Simulation summary

tetragonal Hf2N (P4_2/mnm) by r²SCAN → magnetic moment 0.00 μB per atom
tetragonal CuGeAs2 (I-42d) by r²SCAN → magnetic moment 0.00 μB per atom
orthorhombic Ti5Si4 (Pnma) by r²SCAN → magnetic moment 0.00 μB per atom
tetragonal GaSc5Te4 (I4/m) by r2SCAN+rVV10 → magnetic moment 0.00 μB per atom
InGa4As4P (R3m) by r2SCAN+rVV10 → magnetic moment 0.00 μB per atom
GaPO4 (P6222) by r²SCAN → magnetic moment 0.00 μB per atom
rhombohedral Lu4Ca3O9 (R32) by r²SCAN → magnetic moment 0.00 μB per atom
tetragonal In2MgGeN4 (I-42m) by r²SCAN → magnetic moment 0.00 μB per atom
trigonal HgY3Te2 (P-3m1) by r2SCAN+rVV10 → magnetic moment 0.00 μB per atom
tetragonal YLaN2 (P4/mmm) by r²SCAN → magnetic moment 0.00 μB per atom
tetragonal In2Ba3O5Cl2 (I4/mmm) by r²SCAN → magnetic moment 0.00 μB per atom
monoclinic AuAs2 (C2/c) by r²SCAN → magnetic moment 0.00 μB per atom
cubic WTa (Fd-3m) by r²SCAN → magnetic moment 0.00 μB per atom
orthorhombic OsTa (Pmma) by r²SCAN → magnetic moment 0.00 μB per atom
orthorhombic CdBaS2 (Pnma) by r2SCAN+rVV10 → magnetic moment 0.00 μB per atom
rhombohedral Mo3Te4 (R-3) by r²SCAN → magnetic moment 0.00 μB per atom